First-principles data

[MS-PBEl] Ti8Al2C3N3 (space group P3m1, trigonal): D(E) averaged from about 0.4 eV below to about 0.4 eV above EF = 0.404 states/eV per atom
[DFT-HSE06] Rh5Al (space group Cmmm, orthorhombic), Pb replacing Al, 1 in every 6 substituted: D(E) averaged from about 0.4 eV below to about 0.4 eV above EF = 0.729 states/eV per atom
[DFT-PBEsol] Ge5As (space group C2/m, monoclinic): D(E) averaged from about 0.4 eV below to about 0.4 eV above EF = 0.462 states/eV per atom
[DFT-PBEsol] MnFeHfSi2 (space group I-4m2), neutral Fe vacancy, 25-atom cell: D(E) averaged from about 0.4 eV below to about 0.4 eV above EF = 0.672 states/eV per atom, spin polarization ratio near the Fermi energy = -24.04 %, total spin moment per cell = 14.5 Bohr magnetons, largest on-site spin moment = 2.006 Bohr magnetons
[SCAN+rVV10] Y5Rh2Sn (space group Fmmm, orthorhombic): D(E) averaged from about 0.4 eV below to about 0.4 eV above EF = 0.894 states/eV per atom
[DFT-PBEsol] TiCoGe (space group P31m, trigonal), Sb replacing Ge (next to 6 Co and 3 Ti), 1 in every 9 substituted (remark: doubtful: the cells may be in different spin or electronic states, so their differences needn't come from the stated change): D(E) averaged from about 0.4 eV below to about 0.4 eV above EF = 0.774 states/eV per atom, spin polarization ratio near the Fermi energy = 0.12 %, total spin moment per cell = 0.322 Bohr magnetons, largest on-site spin moment = 0.349 Bohr magnetons
[DFT (LDA)] MgAl2Nb6C3 (space group Cm): D(E) averaged from about 0.4 eV below to about 0.4 eV above EF = 0.396 states/eV per atom
[DFT-PBEsol] Hf2Si (space group I4/mcm, tetragonal), Ta replacing Hf, 1 in every 16 substituted: D(E) averaged from about 0.4 eV below to about 0.4 eV above EF = 0.437 states/eV per atom
[DFT-PBEsol] La4PdSeO2 (space group P2/m, monoclinic): D(E) averaged from about 0.4 eV below to about 0.4 eV above EF = 0.561 states/eV per atom
[DFT-r2SCAN] La4As2SbBi (space group P2/m, monoclinic), neutral La-site vacancy (next to 3 As, 1 Bi and 2 Sb), periodic cell with 32 atoms: D(E) averaged from about 0.4 eV below to about 0.4 eV above EF = 0.197 states/eV per atom
[DFT-PBEsol] Hf3Ir2CuAl3 (space group P31m, trigonal), Pt replacing Ir, 1 in every 6 substituted: D(E) averaged from about 0.4 eV below to about 0.4 eV above EF = 0.354 states/eV per atom
[HSEsol] PtB (space group R-3m, rhombohedral): D(E) averaged from about 0.4 eV below to about 0.4 eV above EF = 0.145 states/eV per atom
[DFT-r2SCAN] TaSn3S6Se2, neutral Sn-site vacancy (next to 6 S) in a sheet, periodic cell with 36 atoms: D(E) averaged from about 0.4 eV below to about 0.4 eV above EF = 0.248 states/eV per atom
[r2SCAN+SOC] ordered Ba0.5Sr0.5PdPb3 (space group Amm2, orthorhombic): D(E) averaged from about 0.4 eV below to about 0.4 eV above EF = 0.358 states/eV per atom
[vdW-DF2] AgTeF6 (space group P-31c, trigonal), Se replacing Te, 1 in every 4 substituted: D(E) averaged from about 0.4 eV below to about 0.4 eV above EF = 0.196 states/eV per atom
[DFT-PBEsol] NpSb (space group Fm-3m, cubic), Sn replacing Sb, 1 in every 16 substituted: D(E) averaged from about 0.4 eV below to about 0.4 eV above EF = 3.539 states/eV per atom, spin polarization ratio near the Fermi energy = 93.86 %, total spin moment per cell = 62.37 Bohr magnetons, largest on-site spin moment = 3.598 Bohr magnetons